Computed values

- Co (cobalt metal) (Fm-3m): DFT-PBEsol unit-cell parameter a 3.463 angstrom, theoretical density 9.426 g/cm^3, average nearest-neighbor distance 2.449 angstrom [observed: a = 3.55 Å (fcc (β), 293 K), density 8.8 g/cm³ (fcc, 298 K)]
- 1T-NbSe2 (P-3m1), -1% biaxial strain in the (0001) plane: PBE+D3(BJ) unit-cell parameter a 3.392 angstrom, lattice parameter c 6.140 angstrom, theoretical density 6.807 g/cm^3, average nearest-neighbor distance 2.591 angstrom, smallest first-neighbour distance of niobium 2.591 angstrom, longest center-to-vertex distance in the Nb coordination polyhedron 2.591 angstrom [observed: unstrained NbSe2 (1T, P-3m1): a = 3.53, c = 6.29 Å; unstrained NbSe2 (P63/mmc): density 6.28 g/cm³]
- cubic strontium tin oxide (Pm-3m), uniaxially strained by +2% along [111]: DFT-PBE unit-cell parameter a 4.126 angstrom, theoretical density 6.016 g/cm^3, average nearest-neighbor distance 2.229 angstrom, smallest first-neighbour distance of strontium 2.893 angstrom, longest center-to-vertex distance in the Sr coordination polyhedron 2.942 angstrom, average strain perpendicular to the loading direction -0.512 % [observed: unstrained SrSnO3 (perovskite, Pnma): density 6.434 g/cm³ (from unit-cell volume)]
- PtHfSe4 (C2/m), -0.8% isotropic strain within the (100) plane: r2SCAN+D3(BJ) unit-cell parameter a 13.53 angstrom, length of lattice vector b 3.690 angstrom, lattice parameter c 6.152 angstrom, theoretical density 8.140 g/cm^3, average nearest-neighbor distance 2.561 angstrom, smallest first-neighbour distance of platinum 2.536 angstrom